Ga6In2N7Sb (space group Pm)
functional: GGA-PBEsol
N(E) within ~0.4 eV of E_F: 0.101 states/eV per atom

NPdVZr2 (space group P4/mmm), carbon incorporated on the nitrogen sublattice (C_N), 1 out of 6
functional: HISS
remark: doubtful: the cells may be in different spin or electronic states, so their differences needn't come from the stated change
N(E) within ~0.4 eV of E_F: 0.367 states/eV per atom
total magnetic moment per cell: 14.39 μB

Hf5MgN6(010) (space group C2/m), 9.5-Å-thick slab
functional: r²SCAN
average nearest-neighbor distance ⟨d_NN⟩: 2.182 Å
film thickness (nucleus to nucleus): 7.919 Å
shortest interatomic contact: 2.080 Å

Al4FeY (space group Pmma)
functional: GGA-PBEsol
N(E) within ~0.4 eV of E_F: 0.511 states/eV per atom

ordered Zr0.5Ti0.5NbI6 (space group C2/m)
functional: rev-vdW-DF2
remark: doubtful
E_f: -0.99 eV per atom

strontium orthostannate (Sr2SnO4) (space group P42/ncm), iron incorporated on the tin sublattice (Fe_Sn), 1 out of 4
functional: LDA
total magnetic moment per cell: 3.9 μB
highest spin moment of any atom: 3.042 μB

AgIn3Rh2Y3 (space group P-62m), lead incorporated on the indium sublattice (Pb_In), 16.7% Pb substitution
functional: r²SCAN
N(E) within ~0.4 eV of E_F: 0.537 states/eV per atom

Al5Rh4Ta(110) (space group P4/mmm), 4.2-Å-thick slab
functional: GGA-PBEsol
remark: doubtful
N(E) within ~0.2 eV of E_F: 0.532 states/eV per atom

Se3S5 (space group P1)
functional: PBEsol+D3
remark: doubtful
hole effective mass m_h* harmonically averaged over directions: 0.295 m0

Ni3CuAl3 (space group R3m), (11-20) surface, 6.7 Å film
functional: EAM (force field)
E_surf: 1.42 J/m^2

RbSnInCl6 (space group P312)
functional: PET-OMAD-S (machine-learned potential)
remark: without LO-TO splitting
highest phonon wavenumber at q = 0 (without LO–TO splitting): 254 cm-1

Mg4Sc5Rh (space group P4/mmm), (110) surface, 9.2 Å film
functional: HSE06
computed energy gap: 0.00 eV